Simulation summary

formula & system & method & remark & ΔE_seg from a substitutional site in bulk CoSi2 (negative = attractive) [eV] \\
\hline
CoSi2 (fluorite, C1), Σ11 (113)[1-10] symmetric tilt GB, Mn on Si site & substituting on the most compressed Si site, one solute atom per 0.94 nm² & r2SCAN & not checked against measurements & -0.40 \\